DFT results

With PBE, we obtain for a neutral In_Ga center in In₃GaN₄ [Pm, monoclinic] (32 atoms per supercell, pure elements as reference) a defect formation energy of 0.84 eV. With PET-OMat-S (machine-learned potential), we obtain for an Al_Si center (next to 4 Si) in GeSi₂ [P3m1, trigonal] (substitution level 1/16) an energy of substitution of 0.59 eV.